Computed values

compound & symmetry & functional & result \\
\hline
Sc2Se & P63/mmc & r2SCAN & mean atoms-in-molecules (AIM) basin volume for Sc 19.9 Å3; mean atoms-in-molecules (AIM) basin volume for Se 27.9 Å3 \\
Ti5Si2Bi2 & Cmce & r2SCAN & mean atoms-in-molecules (AIM) basin volume for Ti 11.7 Å3; mean atoms-in-molecules (AIM) basin volume for Si 21.4 Å3; mean atoms-in-molecules (AIM) basin volume for Bi 31.6 Å3 \\
monoclinic Ba2YV3O11 & P2_1/c & r2SCAN & mean atoms-in-molecules (AIM) basin volume for Ba 23.7 Å3; mean atoms-in-molecules (AIM) basin volume for Y 12.6 Å3; mean atoms-in-molecules (AIM) basin volume for V 7.5 Å3; mean atoms-in-molecules (AIM) basin volume for O 15.8 Å3 \\
triclinic C12H16Cl3Cu3N4 & P-1 & r²SCAN+rVV10 & mean atoms-in-molecules (AIM) basin volume for N 12.9 Å3; mean atoms-in-molecules (AIM) basin volume for H 6.0 Å3; mean atoms-in-molecules (AIM) basin volume for Cu 13.8 Å3; mean atoms-in-molecules (AIM) basin volume for C 9.3 Å3; mean atoms-in-molecules (AIM) basin volume for Cl 29.4 Å3 \\
orthorhombic La4CoO8 & Cmmm & r²SCAN+U & mean atoms-in-molecules (AIM) basin volume for La 17.7 Å3; mean atoms-in-molecules (AIM) basin volume for Co 6.5 Å3; mean atoms-in-molecules (AIM) basin volume for O 12.8 Å3 \\
orthorhombic ScCo5P3 & Pnma & r2SCAN & mean atoms-in-molecules (AIM) basin volume for Sc 9.9 Å3; mean atoms-in-molecules (AIM) basin volume for Co 10.3 Å3; mean atoms-in-molecules (AIM) basin volume for P 13.9 Å3 \\
monoclinic La3Co2Zn4 & C2/m & r2SCAN & mean atoms-in-molecules (AIM) basin volume for La 23.5 Å3; mean atoms-in-molecules (AIM) basin volume for Co 21.1 Å3; mean atoms-in-molecules (AIM) basin volume for Zn 21.1 Å3 \\
RbTc3Br10 & C2/m & r²SCAN+rVV10 & mean atoms-in-molecules (AIM) basin volume for Rb 27.3 Å3; mean atoms-in-molecules (AIM) basin volume for Tc 13.9 Å3; mean atoms-in-molecules (AIM) basin volume for Br 33.3 Å3 \\
monoclinic LaAlSe3 & C2/m & r²SCAN+rVV10 & mean atoms-in-molecules (AIM) basin volume for La 22.4 Å3; mean atoms-in-molecules (AIM) basin volume for Al 6.2 Å3; mean atoms-in-molecules (AIM) basin volume for Se 34.1 Å3 \\
orthorhombic CsPrCdSe3 & Cmcm & r²SCAN+rVV10 & mean atoms-in-molecules (AIM) basin volume for Cs 38.6 Å3; mean atoms-in-molecules (AIM) basin volume for Pr 20.6 Å3; mean atoms-in-molecules (AIM) basin volume for Cd 20.6 Å3; mean atoms-in-molecules (AIM) basin volume for Se 39.0 Å3 \\
orthorhombic YCdInS4 & Imma & r2SCAN & mean atoms-in-molecules (AIM) basin volume for Y 14.2 Å3; mean atoms-in-molecules (AIM) basin volume for Cd 21.4 Å3; mean atoms-in-molecules (AIM) basin volume for In 15.3 Å3; mean atoms-in-molecules (AIM) basin volume for S 30.0 Å3 \\
tetragonal BaZnAl3 & I4mm & r2SCAN & mean atoms-in-molecules (AIM) basin volume for Ba 26.2 Å3; mean atoms-in-molecules (AIM) basin volume for Zn 24.6 Å3; mean atoms-in-molecules (AIM) basin volume for Al 20.9 Å3 \\